First-principles data

According to r²SCAN+rVV10, MgHg2Cd2Te5 (space group I-4m2) has a K/μ of 3.14, a longitudinal elastic wave velocity (v_l) of 3.10 km s⁻¹, a shear sound velocity of 1.47 km s⁻¹, a mean acoustic wave velocity of 1.65 km s⁻¹, a Debye temperature θ_D of 151 K and a lower limit of lattice thermal conductivity of 0.32 W/m·K.

At the r2SCAN level, Y2Pd12Si7 (space group P-3) (remark: metallic, and in good metals electrons carry most of the heat) shows a K/μ of 2.65, a longitudinal elastic wave velocity (v_l) of 5.42 km s⁻¹, a shear sound velocity of 2.72 km s⁻¹, a mean acoustic wave velocity of 3.05 km s⁻¹, a Debye temperature θ_D of 363 K and a lower limit of lattice thermal conductivity of 0.97 W/m·K.

According to r2SCAN, FeCoZnGe (space group I-4m2) (remark: metallic, and in good metals electrons carry most of the heat) has a K/μ of 2.34, a longitudinal elastic wave velocity (v_l) of 5.24 km s⁻¹, a shear sound velocity of 2.73 km s⁻¹, a mean acoustic wave velocity of 3.06 km s⁻¹, a Debye temperature θ_D of 397 K and a lower limit of lattice thermal conductivity of 1.1 W/m·K.

According to r2SCAN, BaIn2Al2 (space group I4/mmm) (remark: metallic, and in good metals electrons carry most of the heat) has a K/μ of 1.49, a longitudinal elastic wave velocity (v_l) of 4.16 km s⁻¹, a shear sound velocity of 2.48 km s⁻¹, a mean acoustic wave velocity of 2.74 km s⁻¹, a Debye temperature θ_D of 273 K and a lower limit of lattice thermal conductivity of 0.57 W/m·K.